Simulation summary

## α-cristobalite SiO$_{2}$(101) surface with 4.9 single silanol groups/nm², reaction O-SiH(NMe2)2* + OH → O-SiH(NMe2)(NMeCH2)* + H2O (hydrogen abstraction by a radical; following O-H* + SiH(NMe2)3 → O-SiH(NMe2)2* + HNMe2; the grafted Si is bonded to one O of the surface), 1.63 nm² surface cell
rev-vdW-DF2//r2SCAN+rVV10 results
remark: not checked against measurements; an electron probably moves, or a bond changes, on adsorption; the surface has already gained unpaired spins
energy change on reactant adsorption (adsorbed minus separated): -1.95 eV

## β-Si3N4(0001) with 6.0 NH2 and 6.0 NH per nm², etch step (*N)SiF3 + HF(g) → *NH + SiF4(g) (HF breaking the last Si-N back bond; once the site has reacted with 2 HF; the site also has a dative bond), 1.50 nm² cell
rev-vdW-DF2//r2SCAN+rVV10 results
remark: not checked against measurements; other bonds change too; the reference surface relaxed to a lower form
energy of adsorption before the reaction step (negative if bound): -0.76 eV
ΔE$_{rxn}$ (separated reactants → separated products): -0.62 eV